Simulation summary

Within GGA-PBEsol, tetragonal CaLaSn₆ (space group P4/mmm) (-2% isotropic strain within the (110) plane) is found to have a length of lattice vector a of 4.704 angstrom, a unit-cell edge length c of 9.206 angstrom, a crystal density of 7.268 g cm⁻³, a nearest-neighbor distance averaged over all atoms of 3.261 angstrom, a minimum first-shell coordination distance d_min of Ca of 3.258 angstrom and a longest Ca bond length in the first coordination shell of 3.384 angstrom.